At the PBEsol level, monoclinic Cu$_2$HgSiTe$_3$S (space group Cm, monoclinic) shows a mixing enthalpy with respect to I$\bar{4}$2m Cu$_2$HgSiTe$_4$ and I$\bar{4}$2m Cu$_2$HgSiS$_4$ of 21.21 meV per atom.